* V_C near the SiO2/4H-SiC(1-100) interface, 2.0 Å inside the 4H-SiC as measured from interface 1, site with 4 bonds to Si: HISS (remark: one site in one model; the same calculation in HSE06 missed its lab check) E(0/-2) − EV in terms of the 4H-SiC valence band edge 3.27 eV